DFT results

Compound  Symmetry  System  Method  Remark  Result
LaNi2Si  R-3m  (11-20) surface, 4.0 Å film  MACE-MPA-0 (machine-learned potential)  -  γ_surf 1.33 J/m2
Ga5AlN4As2  P3m1  neutral As-on-N antisite (site 3 of 4), 36-atom cell, from the pure elements  PBEsol  -  defect formation energy 1.36 eV
Mg3ZnO4  Pm-3m  neutral Mg vacancy, 32-atom cell, from the pure elements  r2SCAN  -  defect formation energy 8.12 eV
SnMgO2  Aem2  2D sheet, 2 layers  rev-vdW-DF2  -  electron affinity 3.75 eV
Bi4Sb2Se6Te3  -  2D sheet  PBE  -  electron affinity 4.82 eV
C15 ScAl2  Fd-3m  neutral Al vacancy, 24-atom cell  PBE  -  mean density of states in a window of roughly ±0.4 eV centred on EF 0.699 states/eV per atom
(100)-oriented Rb2SiBrI5 surface  I4mm  7.9 Å film  CHGNet 0.3.0 (machine-learned potential)  -  γ_surf 0.02 J/m2
Ge2Si3C3Sn2  R3m  -  PET-MAD-S 1.6 (machine-learned potential)  -  isotropic shear modulus μ (Hill approximation) 70.16 GPa; VRH Young's modulus 175.1 GPa; elastic stiffness coefficient c11 202.6 GPa; elastic stiffness coefficient c12 68.36 GPa; elastic stiffness coefficient c13 60.58 GPa; elastic stiffness coefficient c33 264.4 GPa
3R-MoS2  -  2D sheet, 1 layer  LDA  -  calculated lowest direct band-gap energy E_dir 1.702 eV
SrGa2H2  P-3m1  (11-20) surface, 8.9 Å film  PBE  -  film thickness measured between the outermost atomic centers 6.793 Å; shortest interatomic distance 1.741 Å
cubic BaZrO3  -  vanadium substitutional on Zr, 1 in 8  LAK  -  total spin magnetic moment of the cell 1 Bohr magnetons; highest spin moment of any atom 1.029 Bohr magnetons
TiVO4  Pc  -  PBE+rVV10L  -  mean density of states in a window of roughly ±0.4 eV centred on EF 0.364 states/eV per atom; DOS spin polarization near EF 86.82 %; highest spin moment of any atom 0.937 Bohr magnetons
(11-20)-oriented CoCu surface  P-6m2  5.0 Å film  PBE  -  mean density of states in a window of roughly ±0.2 eV centred on EF 1.048 states/eV per atom; DOS spin polarization near EF -67.70 %; highest spin moment of any atom 1.877 Bohr magnetons
ordered AgIn0.5Ga0.5S2  I-4  neutral Ag vacancy (V_Ag) (site 2 of 2), 32-atom cell  PBE  -  total spin magnetic moment of the cell 0.900 Bohr magnetons; highest spin moment of any atom 0.040 Bohr magnetons
(11-20)-oriented Li4MgHg2Ge surface  R3m  4.6 Å film  r²SCAN+SOC  doubtful: it includes the strain energy of another functional's geometry  γ_surf 0.63 J/m2
ordered Si0.5Ge0.125Sn0.375  Cm  neutral Sn-on-Ge antisite (Sn_Ge), 32-atom cell  PBE  -  average outward breathing displacement of the defect's nearest neighbours 0.140 Å; maximum host-atom displacement 0.143 Å